Calculated properties

The band of the bend of OH bonded to two Hf (the 3rd highest in wavenumber of 5 such; 4 modes per cell) at the reacting site after the step O-H* + HfCl4 → O-HfCl3* + HCl on hydroxylated (001) surface of monoclinic HfO2 with 7.6 bridging OH groups per nm² (A_cell = 1.1 nm²) was studied in r²SCAN+rVV10 (remark: such values missed their lab check in r2SCAN+rVV10; the product may have lower forms), where its intensity-weighted ⟨ν̃_harm⟩ equals 753 cm-1 and its harmonic frequency with H replaced by D equals 582 cm-1.
The band of the Ru-C stretch of CH bonded to two C and Ru (the higher in wavenumber of 2 such; one mode per cell) at the reacting site after the step Si-H* + RuCp2 → Si-Ru(C5H5)* + CpH on Si(100)-(2×1):H with one H bonded to each Si of every dimer (A_cell = 1.2 nm²) was studied in r²SCAN+rVV10 (remark: the product may have lower forms), where its vibrational frequency in the harmonic approximation equals 421 cm-1 and its harmonic frequency with H replaced by D equals 396 cm-1.
gaseous W(OH)⁻ (quintet, anion of: hydroxotungsten) was studied in ωB97X-D3(BJ), where its ω_harm (mode 1 of 3, numbered by increasing wavenumber) equals 554 cm-1, its ω_harm (mode 2 of 3, numbered by increasing wavenumber) equals 673 cm-1 and its ω_harm (mode 3 of 3, numbered by increasing wavenumber) equals 3797 cm-1.
The band of the rock of NH2 bonded to Ga (mixed with the wag of NH2 bonded to Ga; the 2nd highest in wavenumber of 3 such; 4 modes per cell) on (0001) surface of GaN with three quarters of the outermost gallium atoms bonded to NH2 and the remainder to NH3 (A_cell = 1.0 nm²) was studied in r²SCAN+rVV10 (remark: the slab has an unscreened polarization field), where its intensity-weighted ⟨ν̃_harm⟩ equals 824 cm-1 and its harmonic frequency with H replaced by D equals 611 cm-1.
Within RPBE, a nearest-neighbor Sn_Ge–B_Ge pair in Ge (at the measured lattice, charge -1, C3v symmetry, local vibrational mode: the 2nd highest of 2, mainly a stretch of Sn-B) is found to have a harmonic wavenumber for a supercell of 64 lattice sites with single-k-point sampling of 512 cm-1.
Within DFT (r2SCAN), a nearest-neighbor Mg_Hf–C_O pair in ordered Hf0.5Zr0.5O2 (Pc) (polar orthorhombic phase, Hf and Zr in alternate (001) planes, charge +2, at a 3-fold site of O, C1 symmetry, local vibrational mode: the 3rd highest of 3) (remark: its lab check passed, but had no case like this; may lie within the host's longitudinal optical band) is found to have a vibrational frequency in the harmonic approximation of 810 cm-1 and a harmonic frequency with ¹³C substituted for ¹²C at the defect C atom of 805 cm-1.
Within r²SCAN+rVV10, the band of the Si-O stretch of O bonded to Hf and Si (mixed with the Hf-O stretch of O bonded to Hf and Si; motion of the slab's own bonds; one mode per cell) at the reacting site after the step O-Hf(C5H5)(NMe2)2* → O-HfH(C5H5)(NMe2)* + MeN=CH2 (earlier: HfCp(NMe2)3 binds at O-H and loses NMe2 as HNMe2) on alpha-cristobalite SiO2 (101) surface carrying 4.9 × 10¹⁴ single silanols/cm² (A_cell = 1.6 nm²) (remark: such values missed their lab check in r2SCAN+rVV10; the product may have lower forms) is found to have a vibrational frequency in the harmonic approximation of 1050 cm-1 and a harmonic frequency with H replaced by D of 1046 cm-1.
A nearest-neighbor O_i–H_i pair in 4H-SiC (4H polytype, charge +1, Cs symmetry, local vibrational mode: the 3rd highest of 7, mainly a stretch of C-O) was studied in DFT (r2SCAN), where its vibrational frequency in the harmonic approximation equals 1154 cm-1, its ω_harm (¹⁶O→¹⁸O at defect O) equals 1129 cm-1 and its harmonic frequency with ¹³C replacing one ¹²C atom 1.09 Å from the defect's H equals 1129 cm-1.
Within RPBE at r²SCAN's lattice, a nearest-neighbor H_i–F_i pair in zinc blende Si0.5Ge0.5 (F-43m) (an ordered alloy, charge 0, C3v symmetry, local vibrational mode: the highest of 5, mainly a stretch of Ge-H) (remark: rough, as the stretch pulls hard on its neighbours) is found to have a harmonic wavenumber for a supercell of 64 lattice sites with single-k-point sampling of 1953 cm-1.
Within r²SCAN+rVV10, the band of the antisymmetric N-H stretch of hydrogen-bonded NH2 bonded to N (mixed with the N-H stretch of NH bonded to Mo and N; one mode per cell) at the reacting site after the step N-MoF5* + N2H4 → N-MoF4(NHNH2)* + HF (earlier: MoF6 binds at N-H and loses F as HF; one surface proton had also moved) on β-Si3N4(0001) with NH2 and NH coverages of 6.0 and 6.0 nm⁻² (A_cell = 1.5 nm²) (remark: such values missed their lab check in r2SCAN+rVV10; the product may have lower forms) is found to have a vibrational frequency in the harmonic approximation of 3518 cm-1 and a harmonic frequency with H replaced by D of 2596 cm-1.
Within r²SCAN+rVV10, the band of the C-H stretch of CH3 bonded to N (the 3rd highest in wavenumber of 3 such; 2 modes per cell) at the reacting site after the step SiMe3(NMe2) → SiMe3* + NMe2* on bare α-Al2O3(0001) (1.4 nm² cell) (remark: such values missed their lab check in r2SCAN+rVV10; the product may have lower forms) is found to have an intensity-weighted ⟨ν̃_harm⟩ of 2861 cm-1, a Morse-corrected vibrational frequency of 2731 cm-1 and a harmonic frequency with H replaced by D of 2068 cm-1.
Within RPBE at r²SCAN's lattice, a nearest-neighbor H_i–Sn_Ga pair in beta-Ga2O3 (charge 0, at a 6-fold site of Ga, Cs symmetry, local vibrational mode: the 2nd highest of 3) is found to have a vibrational frequency in the harmonic approximation of 1483 cm-1.
Within PBEsol at r²SCAN's lattice, the N_i defect in bixbyite In2O3 (charge +3, C2 symmetry, local vibrational mode: the 3rd highest of 3) (remark: its lab check passed, but had no case like this) is found to have a vibrational frequency in the harmonic approximation of 851 cm-1.
gaseous BCl2Br (name: bromodichloroborane) was studied in ωB97X-D3(BJ), where its ω_harm (mode 1 of 6, numbered by increasing wavenumber) equals 210 cm-1, its ω_harm (mode 2 of 6, numbered by increasing wavenumber) equals 224 cm-1, its ω_harm (mode 3 of 6, numbered by increasing wavenumber) equals 419 cm-1, its ω_harm (mode 4 of 6, numbered by increasing wavenumber) equals 437 cm-1, its ω_harm (mode 5 of 6, numbered by increasing wavenumber) equals 913 cm-1 and its ω_harm (mode 6 of 6, numbered by increasing wavenumber) equals 988 cm-1.
Within ωB97X-D3(BJ), gaseous MoF2⁻ (sextet, anion of: molybdenum difluoride) (remark: a ground state's spin is unsure) is found to have an ω_harm (mode 1 of 4, numbered by increasing wavenumber) of 91 cm-1, an ω_harm (mode 2 of 4, numbered by increasing wavenumber) of 93 cm-1, an ω_harm (mode 3 of 4, numbered by increasing wavenumber) of 456 cm-1 and an ω_harm (mode 4 of 4, numbered by increasing wavenumber) of 461 cm-1.
Within rev-vdW-DF2, the band of the symmetric C-H stretch of CH3 bonded to Si (2 modes per cell) at the reacting site after the step SiMe3(NMe2) → SiMe3* + NMe2* on bare AlN(10-10) (A_cell = 0.9 nm²) (remark: the product may have lower forms) is found to have an intensity-weighted ⟨ν̃_harm⟩ of 2933 cm-1.
Within DFT (r2SCAN), Si on Ga's site next to interstitial O in InGaZnO4 (P2/m) (Ga and Zn ordered in rows, charge +1, C1 but nearly Cs symmetry, local vibrational mode: the 3rd highest of 4) (remark: its lab check passed, but had no case like this) is found to have a vibrational frequency in the harmonic approximation of 793 cm-1 and a wavenumber ν̃ in the harmonic approximation (Si-30 replacing Si-28 on the defect's Si site) of 783 cm-1.
A nearest-neighbor C_N–C_N pair in sinoite (Si2N2O) (charge +2, C1 symmetry, local vibrational mode: the 2nd highest of 2, mainly a stretch of Si-C, in a phonon gap) was studied in RPBE at r²SCAN's lattice (remark: its lab check passed, but had no case like this; the structure may be metastable in r2SCAN; may lie within the host's longitudinal optical band), where its vibrational frequency in the harmonic approximation equals 779 cm-1.
Within r²SCAN+rVV10, a gain peak (mostly the C-N stretch of NH bonded to C and Ru) in the infrared difference spectrum (after less before, reacting groups only, field normal to the surface, 20 cm-1 line width) of the step aniline → NHPh* + H* (aniline dissociates at a bond to H) on uncovered (0001) face of ruthenium (A_cell = 1.0 nm²) (remark: such values missed their lab check in r2SCAN+rVV10; the product may have lower forms) is found to have a vibrational frequency in the harmonic approximation of 1270 cm-1.
The band of the rock of SiH2 bonded to two Si (mixed with the wag of H bonded to two Si; motion of the slab's own bonds; the higher in wavenumber of 2 such; one mode per cell) at the reacting site after the step Si2H6(g) → Si2H5* + H* (at the two atoms of one dimer (bare Si and bare Si)) on clean Si0.75Ge0.25(001)-2×1 (A_cell = 2.4 nm²) was studied in rev-vdW-DF2 (remark: the product may have lower forms), where its vibrational frequency in the harmonic approximation equals 474 cm-1.
Within DFT (r2SCAN), a nearest-neighbor Va_In–Si_In pair in InP (charge -2, Cs symmetry, local vibrational mode: the highest of 6 found about its light atoms, mainly a stretch of P-Si) (remark: further local modes may be missing) is found to have a vibrational frequency in the harmonic approximation of 443 cm-1, a harmonic wavenumber for a supercell of 64 lattice sites with single-k-point sampling of 447 cm-1 and a wavenumber ν̃ in the harmonic approximation (Si-30 replacing Si-28 on the defect's Si site) of 434 cm-1.